WMoS2Se2 (space group P-6m2), -4.5% biaxial strain in the (0001) plane; PBE+D3(BJ); out-of-plane strain normal to (0001): 1.713 %
Ga4As3Sb (space group R3m), -2.4% biaxial strain in the (0001) plane; r²SCAN; out-of-plane strain normal to (0001): 1.034 %
TiSeTe (space group P-6m2), +3% biaxial strain in the (0001) plane; rev-vdW-DF2; out-of-plane strain normal to (0001): -2.290 %
theta-tantalum(III) nitride, biaxial ε∥ = -3%, (0001) plane; PBEsol; out-of-plane strain normal to (0001): 1.235 %
LiInTe₂ (lithium indium ditelluride) (space group P3m1), biaxial ε∥ = +2.25%, (0001) plane; PBEsol; out-of-plane strain normal to (0001): -1.724 %
Ge₂Ga₂Te₅ (space group P3̄m1), biaxial ε∥ = +1%, (0001) plane; r2SCAN+rVV10; out-of-plane strain normal to (0001): -0.920 %
ordered GaSe₀.₅S₀.₅ (space group P6̄m2), biaxial ε∥ = -3.6%, (0001) plane; r2SCAN+rVV10; out-of-plane strain normal to (0001): 2.044 %
magnesium metasilicate ilmenite, biaxial ε∥ = +3%, (0001) plane; r²SCAN; out-of-plane strain normal to (0001): -1.239 %
BaSr₂P₂O₈ (space group R3̄m), biaxial ε∥ = +3%, (0001) plane; PBE; out-of-plane strain normal to (0001): -1.744 %
WMoS4 (space group P-6m2), -3% biaxial strain in the (0001) plane; PBE+D3(BJ); out-of-plane strain normal to (0001): 1.043 %
ordered Ga₀.₂Al₀.₈P (space group R3m), biaxial ε∥ = +2%, (0001) plane; PBEsol; out-of-plane strain normal to (0001): -1.049 %
2H-copper(I) gallium oxide, biaxial ε∥ = -1.5%, (0001) plane; PBE; out-of-plane strain normal to (0001): 0.616 %
alpha-MnTe (space group P63/mmc), -3% biaxial strain in the (0001) plane; PBE; out-of-plane strain normal to (0001): 2.585 %
PtNiTe₂ (space group R3m), biaxial ε∥ = +0.5%, (0001) plane; PBE+D3(BJ); out-of-plane strain normal to (0001): -0.676 %
lithium niobite (LiNbO₂), biaxial ε∥ = +1%, (0001) plane; PBEsol; out-of-plane strain normal to (0001): -0.343 %
Fe₂Ni₃ (space group R3̄m), biaxial ε∥ = +1.5%, (0001) plane; PBEsol; out-of-plane strain normal to (0001): -0.855 %